Computed values

Ga3O3(PO4) in R3m, electrons; HSE06 + SOC; thermoelectric power at 600 K and a carrier density of 1e+18 cm⁻³ -452 μV/K; thermoelectric power at 600 K and a carrier density of 1e+19 cm⁻³ -259 μV/K; thermoelectric power at 600 K and a carrier density of 1e+20 cm⁻³ -96 μV/K
Mg3PtAu2 in P4/mmm; r²SCAN; plasma frequency 7.7 eV; rms Fermi velocity 1.16 ×10⁶ m/s; ω_log 8.2 meV; Allen–Dynes root-mean-square phonon frequency ω2 14 meV; λ⟨(ħω)²⟩ 67 meV²; λ-weighted median phonon energy 7.5 meV
La3CuSiS7 in P63; r²SCAN; elastic tensor component C11 116 GPa; elastic tensor component C12 39.8 GPa; elastic tensor component C13 46.1 GPa; elastic tensor component C33 102 GPa; elastic tensor component C44 34.9 GPa
AgTaP2O6(P2O7) in P212121; r²SCAN; frequency of the highest polar LO mode 1336 cm⁻¹